Simulation summary

Q: What does HSE06 give for Ba₂ZnO₃ (barium zinc oxide) (space group Cmcm, no. 63)?
A: The calculated least direct gap is 4.47 eV.

Task: estimate the r²SCAN+rVV10 result for Sr₂Ni₅O₁₂ (strontium nickel oxide) (space group P-1, no. 2) (NM calculation).
Answer: density 4.87 g/cm³ and cohesive energy 4.74 eV/atom